| compound | system | method | remark | result |
|---|---|---|---|---|
| amorphous SiO₂ surface with an OH density of 4.1 nm⁻² | reaction O-H* + MoCl5 → O-MoCl4* + HCl at a full inhibitor layer of (dimethylamino)dimethyl(3,3,3-trifluoropropyl)silane (bound by SiMe2(C2H4CF3)(NMe2) + H* → SiC5H10F3* + C2H7N; 2.1 per nm²), less one molecule per cell,, 1.45 nm² cell, gas at 10 Pa | transition-state theory on HSE06-D3(BJ)//r2SCAN+rVV10 | not checked against measurements; one patch of a glass that a learned potential made; the slab has a lower form; with estimated vibrations | E_a(from adsorbed state, 400 °C) in the Arrhenius rate law 0.87 eV; common logarithm of the forward reaction rate coefficient (per second, from the adsorbed state) at 400 °C 6.7; base-10 logarithm of the reverse rate coefficient in s⁻¹ at 400 °C 8.0; log10 of the probability of reaction per gas-surface collision at 400 °C -3.9 |
| a-Si₃N₄ with an areal density of 4.3 per nm² for NH₂ and 4.3 per nm² for NH | reaction N-H* + Ir(MeCp)(chd) → N-Ir(chd)* + MeCpH (Ir(MeCp)(chd) = (1,3-cyclohexadiene)(methylcyclopentadienyl)iridium), 1.16 nm² cell, gas at 10 Pa | transition-state theory on r2SCAN+rVV10 | this method missed its lab check on sticking probabilities; a higher saddle may lie on the way; includes a surface proton's move; its edge-sharing tetrahedra may be unusually reactive; one patch of a glass that a learned potential made; the slab has a lower form | log10 of the net turnover frequency in s⁻¹ at 150 °C, neglecting competing reactions -12.7; log10 of the net turnover frequency in s⁻¹ at 250 °C, neglecting competing reactions -10.8; log10 of the net turnover frequency in s⁻¹ at 350 °C, neglecting competing reactions -9.4; log10 of the net turnover frequency in s⁻¹ at 450 °C, neglecting competing reactions -8.4 |